DFT results

Task: estimate the r2SCAN+rVV10 result for alpha-SnS.
Answer: hole effective mass along the b axis 0.32 m₀, m*_h,∥c 0.35 m₀ and hole eff. mass (a direction) 3.6 m₀
In experiments on it, the hole mass is 0.2 m_e (orthorhombic, single crystal, in the basal plane, infrared free-carrier reflection) and the hole mass is 0.95 m_e (orthorhombic, density-of-states).

Q: What does r²SCAN give for Na4ThW4O16 [I41/a]?
A: The basal-plane hole effective mass is 18 m₀ and the m*_h,∥c is 10 m₀.

Q: What does r2SCAN+rVV10 give for Rb3La2NdTe6 [C2/m]?
A: The hole effective mass along the b axis is 0.52 m₀, the hole eff. mass (a direction) is 0.52 m₀ and the hole effective mass perpendicular to the ab plane is 2.6 m₀.

Task: estimate the r²SCAN result for Na3MnRh2S6 [No. 12].
Answer: hole eff. mass (a direction) 1.4 m₀, hole effective mass along the b axis 5.1 m₀ and hole effective mass perpendicular to the ab plane 14 m₀

Task: estimate the r2SCAN+U result for Cs3MoF7 [P4/mbm].
Answer: m*_h,∥c 31 m₀

Task: estimate the r2SCAN+rVV10 result for BaPuCl6 [R-3].
Answer: basal-plane hole effective mass 25 m₀ and m*_h,∥c 4.8 m₀

Task: estimate the r2SCAN+rVV10 result for C7H4OBr2 [No. 11].
Answer: hole eff. mass (12° from c) 0.87 m₀, hole eff. mass (12° from bc-plane normal) 1.4 m₀ and hole effective mass along the b axis 2.2 m₀

Q: What does r²SCAN give for KCuZrF7 [No. 63]?
A: The m*_h,∥c is 23 m₀.

Task: estimate the r2SCAN+rVV10 result for Tl2TaCl6 [No. 12].
Answer: hole eff. mass (a direction) 5.2 m₀, hole effective mass along the b axis 5.8 m₀ and hole effective mass perpendicular to the ab plane 26 m₀

Task: estimate the r²SCAN result for SrNiC2 [No. 38].
Answer: m*_h,∥c 0.73 m₀, hole eff. mass (a direction) 3.0 m₀ and hole effective mass along the b axis 4.2 m₀

Q: What does r2SCAN+rVV10 give for CuAsSe2 [No. 62]?
A: The hole effective mass along the b axis is 0.29 m₀, the hole eff. mass (a direction) is 1.3 m₀ and the m*_h,∥c is 1.7 m₀.

Task: estimate the r²SCAN result for YNbO2(TeO3)2 [No. 64].
Answer: hole effective mass along the b axis 1.1 m₀ and hole eff. mass (a direction) 1.7 m₀

Q: What does r2SCAN+rVV10 give for Ba2Ca2BiSbO [I4mm]?
A: The basal-plane hole effective mass is 0.18 m₀ and the m*_h,∥c is 3.0 m₀.

Q: What does r²SCAN give for RbUO3Cl [P21/m]?
A: The hole effective mass along the b axis is 2.6 m₀ and the hole eff. mass (a direction) is 6.0 m₀.

Q: What does r²SCAN give for IrAsS [No. 29]?
A: The hole eff. mass (a direction) is 0.75 m₀, the m*_h,∥c is 0.76 m₀ and the hole effective mass along the b axis is 0.85 m₀.

Task: estimate the r2SCAN+rVV10 result for C22H22CoN4O6 [No. 2].
Answer: hole mass m_h at 2 degrees from [101] 5.0 m₀

Task: estimate the r2SCAN+rVV10 result for Cs3YNp2Se6 [No. 12].
Answer: hole effective mass at 11° from the a axis 0.60 m₀, effective hole mass along a direction tilted 11° from the normal to the a–b plane 3.8 m₀ and hole effective mass along the b axis 4.3 m₀

Q: What does r²SCAN give for Ag2BeSnS4 [No. 82]?
A: The basal-plane hole effective mass is 1.4 m₀ and the m*_h,∥c is 1.3 m₀.

Task: estimate the r2SCAN+rVV10 result for Cs6SrCl8 [No. 148].
Answer: basal-plane hole effective mass 9.8 m₀ and m*_h,∥c 33 m₀

Task: estimate the r2SCAN+rVV10 result for Pt2BrCl [No. 160].
Answer: basal-plane hole effective mass 0.47 m₀ and m*_h,∥c 0.35 m₀

Q: What does r2SCAN+U give for Mg4Co5Te3O18 [No. 15]?
A: The hole mass m_h at 18 degrees from [10−1] is 8.9 m₀, the hole mass m_h at 2 degrees from [101] is 12 m₀ and the hole effective mass along the b axis is 27 m₀.

Task: estimate the r²SCAN result for Sr2HgNpO6 [No. 12].
Answer: hole effective mass along the b axis 1.8 m₀ and m*_h,∥c 2.4 m₀

Q: What does r2SCAN+rVV10 give for C12H12N2Te2 [No. 2]?
A: The m_h* along [101] is 0.66 m₀, the hole mass m_h at 9 degrees from [10−1] is 2.0 m₀ and the effective mass of holes at 3° to the ac-plane normal is 10 m₀.

Q: What does r2SCAN+rVV10 give for CsKLi4Sb2 [No. 25]?
A: The hole eff. mass (a direction) is 0.20 m₀, the hole effective mass along the b axis is 0.75 m₀ and the m*_h,∥c is 17 m₀.

Task: estimate the r2SCAN+rVV10 result for CePuH2I4 [No. 187].
Answer: basal-plane hole effective mass 48 m₀

Q: What does r²SCAN give for Na3Ca2PaO6 [No. 12]?
A: The m_h* along [101] is 3.3 m₀, the hole effective mass along the b axis is 3.5 m₀ and the m_h* along [10−1] is 7.0 m₀.

Task: estimate the r²SCAN result for Ag5BiSe4 [No. 71].
Answer: hole eff. mass (a direction) 0.14 m₀, hole effective mass along the b axis 1.0 m₀ and m*_h,∥c 20 m₀

Q: What does r2SCAN+rVV10 give for SmBr3 [No. 63]?
A: The m*_h,∥c is 0.42 m₀, the hole effective mass along the b axis is 2.7 m₀ and the hole eff. mass (a direction) is 3.9 m₀.

Task: estimate the r2SCAN+rVV10 result for HgSiSe3 [No. 2].
Answer: hole eff. mass (7° from c) 0.50 m₀, hole mass m_h at 18 degrees from [110] 1.9 m₀ and hole mass m_h at 7 degrees from [1−10] 8.7 m₀

Q: What does r2SCAN+rVV10 give for Pb(XeF2)3(AsF6)2 [No. 12]?
A: The hole effective mass along the b axis is 2.1 m₀, the hole eff. mass (3° from bc-plane normal) is 2.8 m₀ and the hole eff. mass (3° from c) is 5.3 m₀.

Task: estimate the r2SCAN+rVV10 result for RbCaBiI6 [No. 149].
Answer: basal-plane hole effective mass 9.6 m₀ and m*_h,∥c 4.6 m₀

Task: estimate the r²SCAN result for Na2CaNbF8 [No. 119].
Answer: basal-plane hole effective mass 18 m₀